BiSnBa2O6 (Fm-3m) | r2SCAN meta-GGA | formation energy: -2.2 eV/atom
Al4Zr2C5 (R-3m), Mo substituting for Zr, 1 in 6 | HSE06 hybrid DFT | density of states within about 0.4 eV of the Fermi level: 0.135 states/eV per atom
VNb2CN2 (P3m1), substitutional S impurity at the C site (6-fold site), substitution level 1/8 | r2SCAN meta-GGA | lattice constant a: 2.964 Å | lattice constant c: 16.30 Å | mean distance from the doped site to its 6 nearest neighbours: 2.346 Å | change in volume per atom: 1.794 %
Sr2MgIr4Ge3 (P-4m2), Li substituting for Mg, 1 in 4 | r2SCAN meta-GGA | density of states within about 0.4 eV of the Fermi level: 0.347 states/eV per atom
Al3ZnHf2 (R-3m) | HSE06 hybrid DFT | density of states within about 0.4 eV of the Fermi level: 0.333 states/eV per atom
Ni3Sr2(10-10) slab (P-3m1), film thickness 3.5 Å | r2SCAN+rVV10 | work function: 3.1 eV
chalcopyrite InCuSe2 (I-42d), substitutional Ag impurity at the Cu site, substitution level 1/10 | r2SCAN meta-GGA | lattice constant a: 5.828 Å | lattice constant c: 11.73 Å | mean distance from the doped site to its 4 nearest neighbours: 2.626 Å | change in volume per atom: 1.335 %
CuYSe2 (P2_1/c), substitutional La impurity at the Y site, substitution level 1/8 | HSE06 hybrid DFT (remark: doubtful: it includes the strain energy of another functional's geometry) | substitution energy: -0.4 eV